Calculated properties

Crystal	Symmetry	Method	Bader partial charge averaged over Ba sites [e]	Bader partial charge averaged over Ni sites [e]	Bader partial charge averaged over P sites [e]	Bader partial charge averaged over O sites [e]
BaNi2P2O8	No. 148	r2SCAN+U	1.71	1.40	3.85	-1.53